We ran r2SCAN+rVV10 on LaZn13 in Fm-3c, no. 226 and found that its net magnetization is 0.0 μB/atom.
When Ba(OH)2·H2O in Pmc2_1, no. 26 is calculated with PBE, the formation energy from the elements is -1.5 eV atom⁻¹. In the lab, Ba(OH)2(H2O) (phase not stated) shows a formation enthalpy of -299 kcal/mol (298 K).